According to PBEsol, YFe₂Ge₂ (I4/mmm) has a net moment of 0.00 μB/atom.

At the r2SCAN level, YAuF₆ (P422) shows a net moment of 0.00 μB/atom.

According to r²SCAN+rVV10, AuZn2Bi (Cm) has a net moment of 0.00 μB/atom.

According to r2SCAN, In₂AlO₄ (Cmcm) has a net moment of 0.00 μB/atom.

At the r2SCAN level, SrMgIn₂O₅ (Pnnm) shows a net moment of 0.00 μB/atom.

At the HSE06 level, BaLaMoReO₆ (C2/m) shows a net moment of 0.00 μB/atom.

According to r²SCAN+rVV10, Ga₂SbAs (Pna2₁) has a net moment of 0.00 μB/atom.

According to r2SCAN, Y₂AlSi₂ (Immm) has a net moment of 0.00 μB/atom.

According to r²SCAN+U, NiPd2F6 (P63/mcm) (remark: the magnetic order is undecided) has a net moment of 0.00 μB/atom.

According to r2SCAN, TaMnSi₂ (Pbam) has a net moment of 0.00 μB/atom.

At the r2SCAN level, Hf₂V₂C₃ (C2/m) shows a net moment of 0.00 μB/atom.

According to r2SCAN, Ca₂Os₂O₇ (C2) has a net moment of 0.00 μB/atom.

According to r2SCAN, Mn₂VGe (Fm-3m) has a net moment of 1.23 μB/atom.

At the r2SCAN level, ZrRuB₂ (Pnma) shows a net moment of 0.00 μB/atom.

According to r2SCAN, Ti4CoIr (P42/mmc) has a net moment of 0.01 μB/atom.

At the r2SCAN level, CeVO4 (P2/c) shows a net moment of 0.17 μB/atom.

At the r2SCAN level, Fe₃CoB₃ (Pmc2₁) (remark: the magnetic order is undecided) shows a net moment of 1.06 μB/atom.

According to r²SCAN+rVV10, CrC (P63/mmc) has a net moment of 0.00 μB/atom.

At the r2SCAN level, Fe5PdSb4 (Cm) (remark: the magnetic order is undecided) shows a net moment of 1.33 μB/atom.

At the r²SCAN+rVV10 level, KV3O8 (P21/m) shows a net moment of 0.00 μB/atom.

According to r2SCAN, Pt₃AgO (C2/m) (remark: the magnetic order is undecided) has a net moment of 0.01 μB/atom.

According to r2SCAN, ScCr₂Zn (P4/mmm) has a net moment of 0.00 μB/atom.

According to r²SCAN+U, Mg4VO5 (R-3m) has a net moment of 0.00 μB/atom.

At the r2SCAN level, FeGaGe₂ (P4₂/mnm) shows a net moment of 0.47 μB/atom.